First-principles data

* CrPdOSe (space group #6), uniaxial [001] strain of +0.8%: DFT-LDA net magnetic moment μ 0.0 μ_B/atom
* cubic BaTiO3 (space group Pm-3m), +1.2% biaxial strain in the (001) plane: HSE06 hybrid DFT calculated VBM–CBM gap 2.9 eV; vs lab value: unstrained BaTiO3 (Pm-3m): band gap = 3.41 eV (thermal gap from high-temperature equilibrium conductivity (above 600 C), conductivity minimum vs PO2)